First-principles data

- VNbC2 (P-6m2), at 5 GPa: WC computed energy band gap 0.00 eV
- PbF2 (Fm-3m), -3% biaxial strain in the (111) plane: LAK computed energy band gap 5.00 eV [expt.: unstrained PbF2 (CaF2 type, Fm-3m): band gap = 5.0 eV (approximate)]
- TaW6N7 (R-3): optB88-vdW computed energy band gap 0.00 eV
- Ba2SrZr2SnO9 (P3m1), at 8 GPa: PBE computed energy band gap 4.02 eV
- InGa3Se2S2 (P3m1), -2.25% biaxial strain in the (0001) plane, other dimensions held: GW (G0W0@PBE) computed energy band gap 2.09 eV
- phi-AgIn2 (I4/mcm), +3.6% biaxial strain in the (100) plane: PBEsol computed energy band gap 0.00 eV [expt.: unstrained AgIn2 (C16, I4/mcm): band gap = 0 eV (a metal, no gap)]
- anti-NiAs-type niobium(III) nitride: PBEsol computed energy band gap 0.00 eV [expt.: NbN (δ, cubic, Fm-3m): band gap = 0 eV (a metal, no gap)]
- hexagonal boron nitride, +1% biaxial strain in the (0001) plane, other dimensions held: GW (G0W0@PBE) computed energy band gap 4.77 eV [expt.: unstrained BN (hexagonal (α-BN), P63/mmc): band gap = 6.0 eV (approximate)]
- GeSiO4 (C222_1): PBE0@PBE computed energy band gap 6.92 eV
- Al8Te3Se3S2 (Pm): r²SCAN+D3(BJ) computed energy band gap 1.26 eV
- La2FeTiO6 (P4/mmm): PBE computed energy band gap 0.00 eV
- zinc metasilicate ilmenite: vdW-DF computed energy band gap 3.91 eV
- BiSbSeTe2 (R3m), -1.2% uniaxial strain along [0001]: HSE06@PBE (remark: doubtful: the step to a band edge, which was taken from another method's bands, may not hold here) computed energy band gap 0.00 eV
- HfNbO4 (P-4m2), -1% biaxial strain in the (001) plane: PBE computed energy band gap 0.00 eV
- W2Se3S, 2D form, +3% uniaxial strain along a shortest lattice vector: WC computed energy band gap 1.46 eV
- Hg3S2Te (P3m1): PBEsol computed energy band gap 0.00 eV